{"formula": "cluster of 3 tantalum atoms on the molybdenum (110) surface with half a monolayer of oxygen ordered (2×1) in threefold hollow sites", "case": "lowest form found, including any reaction with the surface", "xc": "r²SCAN+rVV10", "remark": "it reacts with the surface, and a lower structure may well be missing", "shortest Ta-Ta internuclear distance in the cluster [angstrom]": 3.02, "minimum distance to surface O atoms [angstrom]": 1.90, "Q_Bader of the cluster [e]": 4.48, "net Hirshfeld spin moment of the cluster [μ_B]": 0.0, "cluster–support adhesion energy, E_adh (gas-phase cluster fixed in the adsorbed geometry as reference, positive for binding) [eV]": 21.00}